formula	symmetry	system	method	remark	result
pristine TiN(100)	-	N atom (bonded to 2 C and Si, and to Ti of the surface) of intact adsorbed SiMe3(NMe2), adsorbed at a surface density of 0.86 × 10¹⁴ per cm²	PBEsol ΔSCF on r2SCAN+rVV10 geometries	its lab check passed, but had no case like this; the hole is probably overscreened in this small cell	nitrogen 1s electron binding energy below the Fermi level after calibration against a single experimental peak 400.54 eV; E<sub>B</sub>(N 1s) − E<sub>B</sub>(substrate N 1s) 3.11 eV
diffusion of the Sc vacancy along the coincidence interface of Al3Sc(111) with O-terminated α-quartz SiO2(0001)	-	3:4 surface unit cells, twist angle 30°, in-plane strain in SiO<sub>2</sub> of 1.7% and 1.7%	r2SCAN	this method missed its lab check; an idealized interface; a lower structure may exist	energy change on moving the defect from bulk Al<sub>3</sub>Sc to the boundary (negative if energetically favourable) -1.27 eV
additional iridium atom in the amorphous Al<sub>2</sub>O<sub>3</sub> matrix	-	q = 0, mean over supercells	HSE06 on r2SCAN geometries	not checked against measurements; a learned potential made the glass; a lower path may be missing	energy barrier to migrate 10 Å from the most stable site 2.85 eV
Cl adsorbed on free-standing single-layer h-BN	-	-	rev-vdW-DF2	such values missed their lab check	trap level E<sub>t</sub> − E<sub>v</sub> (0/+1) -0.96 eV; defect level ε(+1/0) with respect to the vacuum level -6.93 eV; trap level E<sub>t</sub> − E<sub>v</sub> (-1/0) 1.52 eV; defect level ε(0/-1) with respect to the vacuum level -4.45 eV
ordered Hf<sub>0.5</sub>Zr<sub>0.5</sub>O<sub>2</sub>	P-1, triclinic	fluorine at an interstitial site, atomically ordered alloy	HSE06	a lower state may be missing; this method missed its lab check	lowest charge state that is stable -1 e
a-SiO<sub>2</sub> slab with 4.1 surface OH per nm²	-	reaction O-H* + Hf(NEtMe)4 → O-Hf(NEtMe)3* + HNEtMe (with further changes of bonds; Hf(NEtMe)4 = tetrakis(ethylmethylamido)hafnium), in-plane cell area 1.45 nm²	r2SCAN+rVV10	not checked against measurements; one patch of a glass that a learned potential made; other bonds change too; the slab has a lower form	reaction energy from the separated reactants to the adsorbed products -3.45 eV; overall energy change of reaction from isolated reactants to isolated products -2.05 eV; energy cost of desorbing the volatile by-product 1.40 eV
single Ti adatom on uncoated GaN(10-10)	-	-	transition-state theory on rev-vdW-DF2 with r2SCAN+rVV10's prefactor	the same calculation in r2SCAN+rVV10 missed its lab check on barriers; the adatom is metastable, as it's lower once it enters or rearranges the surface; assumes that the spin changes freely along the path	single-path hopping rate in the second most favourable direction at 25 °C 2.1e-42 s⁻¹; single-path hopping rate in the second most favourable direction at 100 °C 2.5e-31 s⁻¹; single-path hopping rate in the second most favourable direction at 250 °C 1e-18 s⁻¹; single-path hopping rate in the second most favourable direction at 400 °C 1e-11 s⁻¹
AlBrI<sub>3</sub>* → AlI<sub>3</sub>* + Br* on Al/Sc-terminated Al<sub>3</sub>Sc(111)	-	-	harmonic transition-state theory on r2SCAN+rVV10//rev-vdW-DF2	the same calculation in rev-vdW-DF2 missed its lab check on barriers; a lower path, on which other bonds change too, may exist	log10 k<sub>fwd</sub> (s⁻¹) at 200 °C 2.6; log10 k<sub>fwd</sub> (s⁻¹) at 300 °C 4.4; log10 k<sub>fwd</sub> (s⁻¹) at 400 °C 5.6; common logarithm of the rate constant of the back reaction in s⁻¹ per site, at 300 °C and unit coverages -3.9